Simulation summary

Crystal	Case	Method	Remark	C_Q (e²qQ/h) of ¹⁷O [MHz]
amorphous form of InGaZnO₄	O atom (bonded to 2 In and 2 Zn; 3.53 Å from the defect) at an O vacancy (charge 0; the missing O was bonded to 2 In, 1 Ga and 1 Zn; nearest metals In at 2.0 Å, In at 2.1 Å, Ga at 2.4 Å, Zn at 2.4 Å and In at 3.2 Å)	LAK on r²SCAN geometries	such values missed their lab check; a learned potential made the glass	-2.40